Simulation summary

At the r²SCAN+rVV10 level, the etch step (*Si)2(*SiH)GeH + F2(g) → (*Si)2GeHF + *SiHF (F2 breaking the Ge-Si dimer bond; Ge in place of the reacting Si atom) on Si(100)(2×1)-H, one H atop each dimer atom (surface unit cell of 1.18 nm²) shows a ΔE_ZPE for the reaction, from isolated reactants to product of 0.08 eV.